Within DFT-r2SCAN, Heusler Cu2ZrAl (Fm-3m) is found to have a ρ of 6.82 g/cc, an E_hull (compound itself excluded from the hull) of 8 meV atom⁻¹, an atomization energy per atom of 4.66 eV atom⁻¹ and a N(E_F) of 0.30 per eV per atom. NbVO4F2 (P3221) was studied in r2SCAN+rVV10, where its ρ equals 4.07 g/cc, its E_hull (compound itself excluded from the hull) equals 13 meV atom⁻¹ and its atomization energy per atom equals 6.00 eV atom⁻¹.